formula & functional & remark & result \\
\hline
Br/1H-WS$_{2}$ (one Br atom, pristine free-standing monolayer) & transition-state theory on rev-vdW-DF2 on r²SCAN+rVV10 geometries & not checked against measurements; bonds of the sheet break open; new bonds form within the sheet; the atom probably desorbs more easily than it passes; rough, by a factor of ten or more; no tunnelling & decimal logarithm of the 25 °C crossing rate in s⁻¹ over the through-sheet barrier from the as-landed state -147.4; decimal logarithm of the 400 °C crossing rate in s⁻¹ over the through-sheet barrier from the as-landed state -59.2 \\
one S atom on free-standing graphene with a six-atom hole (one ring) whose 6 rim atoms each carry one F & transition-state theory on rev-vdW-DF2 on r²SCAN+rVV10 geometries & not checked against measurements; the atom probably desorbs more easily than it passes; rough, by a factor of ten or more; no tunnelling & decimal logarithm of the 25 °C crossing rate in s⁻¹ over the through-sheet barrier from the as-landed state -17.2; decimal logarithm of the 400 °C crossing rate in s⁻¹ over the through-sheet barrier from the as-landed state -0.5 \\
one C atom interacting with a free-standing 1H-WSe$_{2}$ monolayer containing one V_Se on its top face & transition-state theory on r²SCAN+rVV10 & not checked against measurements; bonds of the sheet break open; only between two bound sites, not for getting free; rough, by a factor of ten or more; no tunnelling & base-10 log of the rate constant for penetrating the sheet in s⁻¹, from the site reached on landing from above, at 25 °C -72.9; log10 of the prefactor for crossing the barrier through the sheet in s⁻¹ (from where it lands from above, 25 °C) 13.1; base-10 log of the rate constant for penetrating the sheet in s⁻¹, from the site reached on landing from above, at 400 °C -25.0; log10 of the prefactor for crossing the barrier through the sheet in s⁻¹ (from where it lands from above, 400 °C) 13.1 \\
one O atom on free-standing graphene with a four-atom hole (one C and its three neighbours) whose 6 rim atoms each carry one H & transition-state theory on r²SCAN+rVV10 & not checked against measurements; only between two bound sites, not for getting free; rough, by a factor of ten or more; no tunnelling & decimal logarithm of the 25 °C crossing rate in s⁻¹ over the through-sheet barrier from the as-landed state -34.0; lg A for crossing the sheet from the landing state, 25 °C, A in s⁻¹ 13.8; decimal logarithm of the 400 °C crossing rate in s⁻¹ over the through-sheet barrier from the as-landed state -7.6; lg A for crossing the sheet from the landing state, 400 °C, A in s⁻¹ 13.6 \\